PBEsol run on HfPtGa6 (R-3m), neutral Pt vacancy, 32-atom cell finished: density of states within about 0.4 eV of the Fermi energy = 0.344 states/eV per atom
r²SCAN+SOC run on Au4Al (Cmmm), (010) surface, 14.6 Å film finished: workfunction = 5.14 eV
HSE06 run on MgAgF₄ (P2₁/c), neutral interstitial O (Oᵢ), 24-atom cell finished: density of states within about 0.4 eV of the Fermi energy = 0.138 states/eV per atom
PBEsol run on TaPt₂ (I4/mmm) finished: E_form = -0.75 eV atom⁻¹
r2SCAN run on AcOH (F-43m), As substituting for O, 1 in 8 finished: unit cell dimension a = 6.030 Å, ⟨d⟩ from the doped site to its 4 NNs = 2.824 Å, relative variation of the volume per atom = 6.731 %
TM run on TaWS₂Se₂ (Cm), two-dimensional crystal, 1 layer finished: density of states within about 0.2 eV of the Fermi energy = 0.472 states/eV per atom
r2SCAN run on CaCo4Sn6 (I-42m), (001) surface, 4.6 Å film finished: workfunction = 4.65 eV
HISS run on CdHg₂SeTe₂ (I4̄m2), neutral Te vacancy (VTe), 30-atom cell finished: computed largest energy gap near the Fermi level = 1.257 eV, computed ε(lowest unoccupied) − ε(highest occupied) = 1.257 eV